## W2Ni21B6 (Fm-3m)
r2SCAN results
plasma frequency: 2.19 eV
rms Fermi velocity: 1.87 ×10⁵ m/s
resistivity times mean free path: 21.0 ×10⁻¹⁶ Ω m²

## Pd<sub>8</sub>CuSi<sub>2</sub> (Immm)
r2SCAN results
plasma frequency: 4.20 eV
rms Fermi velocity: 5.13 ×10⁵ m/s
resistivity times mean free path: 15.9 ×10⁻¹⁶ Ω m²
lowest plasma frequency: 3.97 eV
highest plasma frequency: 4.59 eV
resistivity times mean free path along best axis: 14.4 ×10⁻¹⁶ Ω m²

## Zr<sub>4</sub>TiSiSb<sub>2</sub> (I4/mcm)
r2SCAN results
plasma frequency: 2.35 eV
rms Fermi velocity: 2.49 ×10⁵ m/s
resistivity times mean free path: 24.6 ×10⁻¹⁶ Ω m²
lowest plasma frequency: 1.89 eV
highest plasma frequency: 3.06 eV
resistivity times mean free path along best axis: 15.4 ×10⁻¹⁶ Ω m²

## ZrWRh<sub>6</sub> (P4/mmm)
r2SCAN results
plasma frequency: 5.49 eV
rms Fermi velocity: 5.79 ×10⁵ m/s
resistivity times mean free path: 9.99 ×10⁻¹⁶ Ω m²
lowest plasma frequency: 5.40 eV
highest plasma frequency: 5.65 eV
resistivity times mean free path along best axis: 9.82 ×10⁻¹⁶ Ω m²

## TaNbMo<sub>6</sub> (P4/mmm)
r2SCAN results
plasma frequency: 7.01 eV
rms Fermi velocity: 7.48 ×10⁵ m/s
resistivity times mean free path: 8.27 ×10⁻¹⁶ Ω m²
lowest plasma frequency: 6.96 eV
highest plasma frequency: 7.11 eV
resistivity times mean free path along best axis: 8.09 ×10⁻¹⁶ Ω m²

## La<sub>4</sub>Cu<sub>3</sub>Zn (Pmm2)
r2SCAN results
plasma frequency: 3.13 eV
rms Fermi velocity: 3.20 ×10⁵ m/s
resistivity times mean free path: 17.3 ×10⁻¹⁶ Ω m²
lowest plasma frequency: 2.83 eV
highest plasma frequency: 3.45 eV
resistivity times mean free path along best axis: 15.0 ×10⁻¹⁶ Ω m²

## CrNi<sub>6</sub>Rh<sub>2</sub> (C2/m)
r2SCAN results
plasma frequency: 4.50 eV
rms Fermi velocity: 2.99 ×10⁵ m/s
resistivity times mean free path: 8.38 ×10⁻¹⁶ Ω m²
lowest plasma frequency: 4.01 eV
highest plasma frequency: 4.92 eV
resistivity times mean free path along best axis: 7.15 ×10⁻¹⁶ Ω m²

## TiSbS3 (Pnma)
r²SCAN+rVV10 results
plasma frequency: 0.72 eV
rms Fermi velocity: 1.43 ×10⁵ m/s
resistivity times mean free path: 151 ×10⁻¹⁶ Ω m²
lowest plasma frequency: 0.45 eV
highest plasma frequency: 1.04 eV
resistivity times mean free path along best axis: 83.6 ×10⁻¹⁶ Ω m²

## Y<sub>5</sub>Ga<sub>2</sub>Sb (I4/mcm)
r2SCAN results
plasma frequency: 2.16 eV
rms Fermi velocity: 2.54 ×10⁵ m/s
resistivity times mean free path: 28.8 ×10⁻¹⁶ Ω m²
lowest plasma frequency: 1.96 eV
highest plasma frequency: 2.51 eV
resistivity times mean free path along best axis: 21.2 ×10⁻¹⁶ Ω m²

## Mn<sub>3</sub>FeN (Pm-3m)
r2SCAN results
plasma frequency: 2.43 eV
rms Fermi velocity: 2.82 ×10⁵ m/s
resistivity times mean free path: 24.8 ×10⁻¹⁶ Ω m²

## Co<sub>3</sub>Ni<sub>4</sub>Pt<sub>4</sub> (Immm)
r2SCAN results
plasma frequency: 5.46 eV
rms Fermi velocity: 3.94 ×10⁵ m/s
resistivity times mean free path: 8.99 ×10⁻¹⁶ Ω m²
lowest plasma frequency: 4.71 eV
highest plasma frequency: 6.66 eV
resistivity times mean free path along best axis: 5.58 ×10⁻¹⁶ Ω m²

## Y<sub>2</sub>TiIr<sub>4</sub>Ga<sub>3</sub> (P-4m2)
r2SCAN results
plasma frequency: 3.12 eV
rms Fermi velocity: 3.69 ×10⁵ m/s
resistivity times mean free path: 19.3 ×10⁻¹⁶ Ω m²
lowest plasma frequency: 2.25 eV
highest plasma frequency: 3.48 eV
resistivity times mean free path along best axis: 15.6 ×10⁻¹⁶ Ω m²

## Li2Ti2RhIrGa2 (P-4m2)
r2SCAN results
plasma frequency: 3.29 eV
rms Fermi velocity: 3.02 ×10⁵ m/s
resistivity times mean free path: 14.7 ×10⁻¹⁶ Ω m²
spin polarisation of current: -65 %

## ScPtZn (Cmcm)
r2SCAN results
plasma frequency: 4.86 eV
rms Fermi velocity: 5.92 ×10⁵ m/s
resistivity times mean free path: 13.7 ×10⁻¹⁶ Ω m²
lowest plasma frequency: 3.77 eV
highest plasma frequency: 6.09 eV
resistivity times mean free path along best axis: 10.0 ×10⁻¹⁶ Ω m²

## CaMg<sub>2</sub>Ga (P4/nmm)
r2SCAN results
plasma frequency: 4.60 eV
rms Fermi velocity: 6.95 ×10⁵ m/s
resistivity times mean free path: 17.0 ×10⁻¹⁶ Ω m²
lowest plasma frequency: 1.69 eV
highest plasma frequency: 5.51 eV
resistivity times mean free path along best axis: 11.9 ×10⁻¹⁶ Ω m²

## TbGa<sub>3</sub> (Pm-3m)
r2SCAN results
plasma frequency: 7.01 eV
rms Fermi velocity: 9.08 ×10⁵ m/s
resistivity times mean free path: 9.91 ×10⁻¹⁶ Ω m²

## rock-salt YAs (Fm-3m)
r2SCAN results
plasma frequency: 1.72 eV
rms Fermi velocity: 6.02 ×10⁵ m/s
resistivity times mean free path: 103 ×10⁻¹⁶ Ω m²

## Nb<sub>5</sub>PdPt<sub>4</sub> (P4/mmm)
r2SCAN results
plasma frequency: 5.85 eV
rms Fermi velocity: 5.96 ×10⁵ m/s
resistivity times mean free path: 9.33 ×10⁻¹⁶ Ω m²
lowest plasma frequency: 4.56 eV
highest plasma frequency: 6.40 eV
resistivity times mean free path along best axis: 8.27 ×10⁻¹⁶ Ω m²

## Mg<sub>5</sub>Pd<sub>6</sub>As (Cmmm)
r2SCAN results
plasma frequency: 4.86 eV
rms Fermi velocity: 6.19 ×10⁵ m/s
resistivity times mean free path: 13.9 ×10⁻¹⁶ Ω m²
lowest plasma frequency: 4.56 eV
highest plasma frequency: 5.03 eV
resistivity times mean free path along best axis: 13.1 ×10⁻¹⁶ Ω m²

## SmCoGe (Pnma)
r2SCAN results
plasma frequency: 1.58 eV
rms Fermi velocity: 1.62 ×10⁵ m/s
resistivity times mean free path: 36.2 ×10⁻¹⁶ Ω m²
lowest plasma frequency: 1.34 eV
highest plasma frequency: 1.84 eV
resistivity times mean free path along best axis: 28.6 ×10⁻¹⁶ Ω m²

## La<sub>2</sub>MgPd<sub>3</sub>As<sub>4</sub> (P-4m2)
r2SCAN results
plasma frequency: 3.13 eV
rms Fermi velocity: 4.38 ×10⁵ m/s
resistivity times mean free path: 24.6 ×10⁻¹⁶ Ω m²
lowest plasma frequency: 2.09 eV
highest plasma frequency: 3.54 eV
resistivity times mean free path along best axis: 19.8 ×10⁻¹⁶ Ω m²

## Co6BP (C2)
r2SCAN results
plasma frequency: 2.70 eV
rms Fermi velocity: 2.19 ×10⁵ m/s
resistivity times mean free path: 21.0 ×10⁻¹⁶ Ω m²
lowest plasma frequency: 2.02 eV
highest plasma frequency: 3.13 eV
resistivity times mean free path along best axis: 17.3 ×10⁻¹⁶ Ω m²

## MgIn<sub>3</sub>Ga<sub>4</sub> (C2/m)
r2SCAN results
plasma frequency: 7.49 eV
rms Fermi velocity: 10.9 ×10⁵ m/s
resistivity times mean free path: 10.1 ×10⁻¹⁶ Ω m²
lowest plasma frequency: 6.94 eV
highest plasma frequency: 7.79 eV
resistivity times mean free path along best axis: 9.28 ×10⁻¹⁶ Ω m²

## Pd<sub>8</sub>Al<sub>2</sub>Ge (Immm)
r2SCAN results
plasma frequency: 4.69 eV
rms Fermi velocity: 6.02 ×10⁵ m/s
resistivity times mean free path: 14.2 ×10⁻¹⁶ Ω m²
lowest plasma frequency: 4.23 eV
highest plasma frequency: 4.98 eV
resistivity times mean free path along best axis: 12.6 ×10⁻¹⁶ Ω m²

## Au<sub>3</sub>Ge<sub>2</sub>Sb<sub>2</sub> (C2/m)
r2SCAN results
plasma frequency: 5.89 eV
rms Fermi velocity: 9.31 ×10⁵ m/s
resistivity times mean free path: 14.0 ×10⁻¹⁶ Ω m²
lowest plasma frequency: 4.08 eV
highest plasma frequency: 7.43 eV
resistivity times mean free path along best axis: 9.80 ×10⁻¹⁶ Ω m²

## Co<sub>3</sub>NiAl<sub>4</sub> (P4/mmm)
r2SCAN results
plasma frequency: 4.09 eV
rms Fermi velocity: 5.07 ×10⁵ m/s
resistivity times mean free path: 16.2 ×10⁻¹⁶ Ω m²
lowest plasma frequency: 3.96 eV
highest plasma frequency: 4.15 eV
resistivity times mean free path along best axis: 15.6 ×10⁻¹⁶ Ω m²

## ZrCoAl (Pnma)
r2SCAN results
plasma frequency: 3.14 eV
rms Fermi velocity: 3.01 ×10⁵ m/s
resistivity times mean free path: 16.2 ×10⁻¹⁶ Ω m²
lowest plasma frequency: 2.51 eV
highest plasma frequency: 3.56 eV
resistivity times mean free path along best axis: 13.0 ×10⁻¹⁶ Ω m²

## MgTi3N (Cmcm)
r2SCAN results
plasma frequency: 2.70 eV
rms Fermi velocity: 2.77 ×10⁵ m/s
resistivity times mean free path: 19.5 ×10⁻¹⁶ Ω m²
lowest plasma frequency: 2.15 eV
highest plasma frequency: 3.52 eV
resistivity times mean free path along best axis: 11.8 ×10⁻¹⁶ Ω m²

## BaPt2BiSb (P21/m)
r²SCAN+rVV10 results
plasma frequency: 3.98 eV
rms Fermi velocity: 5.37 ×10⁵ m/s
resistivity times mean free path: 17.8 ×10⁻¹⁶ Ω m²
lowest plasma frequency: 2.44 eV
highest plasma frequency: 4.63 eV
resistivity times mean free path along best axis: 13.6 ×10⁻¹⁶ Ω m²

## ZrTi<sub>4</sub>Se<sub>8</sub> (R-3m)
r2SCAN results
plasma frequency: 2.30 eV
rms Fermi velocity: 3.06 ×10⁵ m/s
resistivity times mean free path: 32.5 ×10⁻¹⁶ Ω m²
lowest plasma frequency: 1.64 eV
highest plasma frequency: 2.57 eV
resistivity times mean free path along best axis: 26.5 ×10⁻¹⁶ Ω m²

## Mn2TaO5 (Cmcm)
r²SCAN+U results
plasma frequency: 1.20 eV
rms Fermi velocity: 1.44 ×10⁵ m/s
resistivity times mean free path: 56.8 ×10⁻¹⁶ Ω m²
lowest plasma frequency: 0.91 eV
highest plasma frequency: 1.42 eV
resistivity times mean free path along best axis: 45.6 ×10⁻¹⁶ Ω m²

## Zr<sub>3</sub>Zn<sub>2</sub>In (P4/mmm)
r2SCAN results
plasma frequency: 3.28 eV
rms Fermi velocity: 3.31 ×10⁵ m/s
resistivity times mean free path: 16.5 ×10⁻¹⁶ Ω m²
lowest plasma frequency: 2.68 eV
highest plasma frequency: 3.55 eV
resistivity times mean free path along best axis: 13.5 ×10⁻¹⁶ Ω m²